First-principles data

K2Sn2AsSb (space group P3m1)
functional: DFT-PBE
volume: 35 Å³ per atom